Computed values

compound & space group & system & functional & remark & result \\
\hline
aqueous [Co(NO3)(OH)(H2O)4]⁺ & - & octahedral, singlet, ligand bound by 1 O; ligand, in any protonation state: nitrate & ωB97M-V/SMD//B3LYP-D4 with no outer waters & a closed shell was kept, though an open one is lower & HOMO energy -10.673 eV; LUMO energy (may be a diffuse state) -0.711 eV; continuum solvation energy -419.2 kJ/mol; dipole moment (about the center of mass) 17.57 D \\
tetragonal SrTiO3(001) with a TiO2 top layer, originally bare, after O-to-Cl substitution of 0.8 O per nm² at 2 Cl per replaced O & - & reaction O(surface) + Cl2(g) → 2 Cl(surface) + 1/2 O2(g), simulation cell with a 1.21 nm² cross-section parallel to the surface & HSE06//r2SCAN+rVV10 & not checked against measurements & mean reaction energy (from zero up to this coverage) -1.28 eV \\
gaseous SiMe3(OPh) & - & name: trimethyl(phenoxy)silane & G0W0@ωB97X-D3(BJ)//ωB97X-D3(BJ) & - & binding energy of occupied level 13 (counted from the highest, with levels of like energy grouped) 15.4 eV; binding energy of occupied level 14 (counted from the highest, with levels of like energy grouped) 15.5 eV; binding energy of occupied level 15 (counted from the highest, with levels of like energy grouped) 16.6 eV; binding energy of occupied level 16 (counted from the highest, with levels of like energy grouped) 17.8 eV; binding energy of occupied level 17 (counted from the highest, with levels of like energy grouped) 19.5 eV; binding energy of occupied level 18 (counted from the highest, with levels of like energy grouped) 19.8 eV \\
bond-breaking step HCOOH* → HCOO* + hydrogen adatom on molybdenum (110) with a preadsorbed N(CH3)2 density of 4.5 nm⁻² & - & 1.12 nm² of surface per periodic cell & harmonic transition-state theory on rev-vdW-DF2 & this method missed its lab check on clean surfaces' barriers; the layer rearranges into a higher form than its reference, and a lower one may exist; an adsorbed state may be short-lived; the barrier may be too high, as the path starts above the reactants' lowest state & log10 of the backward rate constant in s⁻¹ (300 °C, per site at unit coverages) 0.2 \\
gas-phase dissociative ionization e⁻ + SeMe(NHtBu) → SeMe⁺ + NHtBu + 2 e⁻ & - & - & B2GP-PLYP-D3(BJ)//ωB97X-D3(BJ) & not checked against measurements & thermochemical threshold energy at 0 K 11.08 eV \\
beta-Ga2O3 & C2/m & substitutional Fe impurity at the Ga site (FeGa), charge -1, spin 2, on the Ga site with 6 O at a mean 2.00 Å, about Cs symmetry, nucleus: O with 2 Ga at 1.81 Å and 1 Fe at 2.01 Å, 2.01 Å from the atom with the most spin & HSE & - & principal ¹⁷O hyperfine value (smallest in size) -11.6 MHz; principal ¹⁷O hyperfine value (middle in size) -12.9 MHz; principal ¹⁷O hyperfine value (largest in size) -15.8 MHz; core-polarization part of the isotropic ¹⁷O hyperfine coupling 1.15 MHz \\
non-crystalline Ga-Zn oxide of metal composition Ga:Zn = 1:1 & - & Zn atom (neighbours O at 1.89, 1.98, 1.99 and 2.20 Å; nearest metal Ga at 2.82 Å; 2.29 Å from the defect) at an O vacancy (charge +2; the missing O was bonded to 2 Ga and 1 Zn; nearest metals Ga at 1.7 Å, Ga at 2.0 Å, Zn at 2.3 Å, Ga at 2.6 Å and Ga at 2.7 Å) & LAK on r2SCAN geometries & such values missed their lab check; a learned potential made the glass & quadrupole coupling C_Q of ⁶⁷Zn 30.7 MHz; field-gradient asymmetry η 0.44 \\
the reaction cyclo[C(CO)CCHCHCH]* → cyclo[CCCHCHCH]* + CO* on Pt(111) & - & - & harmonic transition-state theory on r2SCAN+rVV10//rev-vdW-DF2 & the same calculation in rev-vdW-DF2 missed its lab check on barriers & log10 of the forward rate constant in s⁻¹ (200 °C) 3.6; log10 of the forward rate constant in s⁻¹ (300 °C) 5.4; log10 of the forward rate constant in s⁻¹ (400 °C) 6.7; log10 of the backward rate constant in s⁻¹ (300 °C, per site at unit coverages) 4.6 \\
amorphous In-Ga oxide (In:Ga = 2:1) & - & In atom (bonded to 6 O; to 7 O without the defect; 2.36 Å from the defect) at an O vacancy (charge 0; the missing O was bonded to 1 In and 2 Ga; nearest metals Ga at 1.7 Å, Ga at 2.0 Å, In at 2.4 Å, In at 2.9 Å and Ga at 3.7 Å) & LAK on r2SCAN geometries & such values missed their lab check, which had only other elements; a learned potential made the glass; it may ionize in a larger cell & quadrupole coupling C_Q of ¹¹⁵In -179 MHz \\
zircon-type ZrSiO4 & - & interstitial Au (Au_i), at the energy minimum of the migration path & HSE & a rival form or path lies close; not checked against measurements & relaxation volume (charge -1, Fermi level at the valence band top) 15.4 Å³; relaxation volume (charge -1, Fermi level at the conduction band bottom) 11.0 Å³ \\
CaF2 & Fm-3m & interstitial F (F_i), net spin moment: 1 μB for charge 0, 0 μB for charge -1 & r²SCAN & such barriers missed their lab check, and real ones can be far lower & classical capture barrier from the configuration-coordinate curves (electron capture at charge 0) 1.65 eV \\
c-In2O3 & - & substitutional Bi impurity at the In site (BiIn), In site with C2 symmetry, charge state +2, free-carrier scattering neglected & PBEsol (partly with r2SCAN force constants) + T-matrix and Boltzmann transport & the same calculation in r2SCAN missed its lab check on dopants that give free carriers; the defect's scattering is probably a little low & lattice thermal conductivity at 300 K (1e17 defects/cm³) 12.8 W/(m K); lattice thermal conductivity at 300 K (1e18 defects/cm³) 12.8 W/(m K); lattice thermal conductivity at 300 K (1e19 defects/cm³) 12.7 W/(m K); lattice thermal conductivity at 300 K (1e20 defects/cm³) 11.7 W/(m K); lattice thermal conductivity at 300 K (1e21 defects/cm³) 8.10 W/(m K) \\